Simulation summary

Mg2InPN4 in Pmn21 was studied in r²SCAN, for one domain at 0 K, where its absolute value of the piezoelectric charge constant d_33 along the c axis equals 6.1 pC/N.
Within r²SCAN, for one domain at 0 K, Sr3GeO5 in I4cm is found to have an absolute value of the piezoelectric charge constant d_33 along the c axis of 17.8 pC/N.
tetragonal MnGa2Se4 (manganese selenogallate) in #82 was studied in r²SCAN+rVV10, for one domain at 0 K, where its absolute value of the piezoelectric charge constant d_33 along the c axis equals 0.0 pC/N.
orthorhombic Rb2S3 (dirubidium trisulfide) in #36 was studied in PBEsol, for one domain at 0 K, where its absolute value of the piezoelectric charge constant d_33 along the c axis equals 3.4 pC/N.
Within r²SCAN+rVV10, for one domain at 0 K, rhombohedral Mg3MoO6 in #146 is found to have an absolute value of the piezoelectric charge constant d_33 along the c axis of 2.6 pC/N.
Within r²SCAN, for one domain at 0 K, rhombohedral CoAl3O6 in #146 is found to have an absolute value of the piezoelectric charge constant d_33 along the c axis of 0.4 pC/N.
tetragonal MgCdSe2 in #115 was studied in r²SCAN+rVV10, for one domain at 0 K, where its absolute value of the piezoelectric charge constant d_33 along the c axis equals 0.0 pC/N.
Within r²SCAN+rVV10, for one domain at 0 K, tetragonal AgZn2InTe4 in #121 is found to have an absolute value of the piezoelectric charge constant d_33 along the c axis of 0.0 pC/N.